CuAuV2O6 (space group R3); MACE-MPA-0 (machine-learned potential); highest Gamma-point phonon wavenumber of the calculated cell: 675.8 cm^-1
CsAgPo (space group P4/nmm, #129); rSCAN (remark: doubtful); orientationally averaged effective hole mass (harmonic average): 0.472 m₀
Ag$_{2}$HgSiTe$_{4}$ (space group I-42m, #121); DFT-r2SCAN; computed band gap: 0.21 eV
α-Sr2VO4 (space group I4/mmm); DFT (LDA); net magnetic moment μ: 0.12 μ_B/atom
Cd$_{3}$MgS$_{2}$Te$_{2}$ (space group R3m, #160); PET-OMAD-S (machine-learned potential); bulk elastic modulus: 47 GPa
Pt$_{2}$CuAl (space group P4/mmm, #123); DFT-r2SCAN; intrinsic resistivity at 300 K: 11.0 micro-ohm cm
Sc7Ti (space group P-6m2); DFT-r2SCAN; mass density: 3.163 g/cm^3; average distance from each atom to its closest neighbor: 3.156 Å; lattice constant a: 6.573 Å; lattice constant c: 5.087 Å; avg. distance from Ti to its 12 NNs: 3.213 Å; avg. distance from Sc to its 12 NNs: 3.232 Å
Mo3W5 (space group C2); WC; computed band gap: 0.00 eV